Simulation summary

CsNa2Sb (Pmmn)
functional: r2SCAN+rVV10
nearest neighbours (Na–Sb): 3.15 Å
nearest neighbours (Cs–Na): 3.94 Å

CaP2O6 (Cc)
functional: r²SCAN
mean electron effective mass: 0.53 electron masses

Pd3V4Te16 (C2/m)
functional: HSE06
calculated band gap: 0.00 eV

Ti3CO3 (P21/m)
functional: r²SCAN
interband ε2 (0.5 eV): 24
interband ε2 (0.75 eV): 25
interband ε2 (1 eV): 30
interband ε2 (1.25 eV): 15
interband ε2 (1.5 eV): 9.4
interband ε2 (2 eV): 5.2

FrPuO4 (P4/mmm)
functional: r²SCAN
volume: 19.0 Å³ per atom

RbBiSnBr6 (P312)
functional: r2SCAN+rVV10
nearest neighbours (Bi–Br): 2.87 Å
nearest neighbours (Sn–Br): 2.98 Å
nearest neighbours (Rb–Br): 3.38 Å

TbIrGe (Pnma), Mössbauer hyperfine parameters of 193Ir
functional: r²SCAN
isomer shift against Ir metal (Ir): 0.01 mm/s

Fr2BeTe2 (Ibam)
functional: r2SCAN+rVV10
energy above hull: 0.0 meV/atom
density: 5.80 g/cm³
formation energy with spin-orbit coupling: -0.942 eV/atom

MgCoNi (Imma)
functional: r²SCAN
magnetisation: 0.61 T
spin polarisation at Fermi level: -39 %

Au6GaBi (P4/mmm)
functional: r²SCAN
width of hyperbolic range: 0.00 eV
mean interband ε2 from 800 to 2500 nm: 56

(NH4)2C4N12 (C2/m)
functional: HSE06
calculated least direct gap: 3.27 eV
calculated band gap with spin-orbit coupling: 3.21 eV

Mn3CrO8 (P63mc)
functional: r2SCAN+U
mean electron effective mass: 5.10 electron masses

Ca2NiSn2 (Pmmn)
functional: r²SCAN
formation energy: -0.60 eV per atom

CsLiTiBr6 (P312)
functional: r2SCAN+rVV10
electron density of states mass: 13 m_e
effective density of conduction states at 300 K: 1.2e+21 per cm³
distance to the next conduction band: 0.01 eV
hole mass: 5.1 m_e
hole density of states mass: 12 m_e
effective density of valence states at 300 K: 1.1e+21 per cm³

Sc2AsSe (P63/mmc)
functional: r²SCAN
reflectance (450 nm): 30 %
reflectance (550 nm): 30 %
reflectance (633 nm): 30 %
reflectance (650 nm): 30 %

CsK2Ag3P2 (R-3m)
functional: r2SCAN+rVV10
electron density of states mass: 0.30 m_e
effective density of conduction states at 300 K: 4.1e+18 per cm³
distance to the next conduction band: 0.74 eV
hole mass: 0.59 m_e
hole density of states mass: 1.1 m_e
effective density of valence states at 300 K: 3e+19 per cm³